Computed values

With SCAN, we obtain for a 2D sheet of tungsten(IV) telluride an electron affinity of 3.62 eV. Calculations on TaVCo₆ (space group P6̄m2, #187) with DFT (PBEsol) yield a density of states within about 0.2 eV of the Fermi level of 0.918 states/eV per atom. With PBE+D3(BJ), we obtain for WHfS₄ (space group P6̄m2, #187) (remark: doubtful) a density of states within about 0.2 eV of the Fermi level of 0.157 states/eV per atom. Calculations on ordered Hf₀.₂₅Ti₀.₇₅O₂ (space group P2/c, #13) (25% unlike-species pairs, P2/c ordering) with GFN1-xTB (tight binding) yield an energy relative to the C222 order of 17.46 meV/atom. Calculations on K₂CdZnSb₂ (space group P6̄m2, #187) with PET-MAD-S 1.6 (machine-learned potential) yield a formation energy of -0.52 eV/atom. Calculations on ordered GeSe₀.₂₅Te₀.₇₅ (space group C2/m, #12) (at a pressure of 2 GPa) with r2SCAN meta-GGA yield a lattice constant a of 13.64 Å, a lattice constant b of 4.119 Å, a lattice constant c of 7.121 Å, a density of 6.342 g/cm³, a mean distance to the nearest neighbour of 2.872 Å and a shortest distance from Se to its first shell of neighbours of 2.832 Å. Calculations on Y₂TiAlO₆ (space group P4/mmm, #123) with MACE-MPA-0 (machine-learned potential) yield a formation energy of -3.22 eV/atom. With SCAN, we obtain for TiWTe₈ (space group P422, #89) (remark: doubtful: it includes the strain energy of another functional's geometry) a formation energy of -0.19 eV/atom. With HSE06 hybrid DFT, we obtain for 1T-titanium disulphide (space group P3̄m1, #164) (-1% biaxial strain parallel to (0001)) (remark: doubtful: the step to a band edge, which was taken from another method's bands, may not hold here) a theoretical smallest direct gap of 1.043 eV. With DFT (PBEsol), we obtain for Ga₂AlAs₃ (space group P3m1, #156) (remark: doubtful) a static dielectric constant of 15.3. With WC, we obtain for zinc-blende indium monoantimonide a theoretical band gap of 0.00 eV. When it is measured, the band gap is 0.17 eV (sphalerite, 300 K, direct). Calculations on Ca₂Ni₆P₅ (space group I4/mmm, #139) (at a pressure of 6 GPa) with r2SCAN meta-GGA yield a volume of 13.0 Å³/atom.